crystal  symmetry  method  average volume per atom [A^3/atom]
SrLaN3  C2/m, no. 12  r2SCAN meta-GGA  17
Hf2CoPb  P4/nmm, no. 129  r2SCAN meta-GGA  21
KCuGeS3  P2221, no. 17  r2SCAN meta-GGA  21
NaLaCuWO6  P21/m, no. 11  HSE06 hybrid DFT  12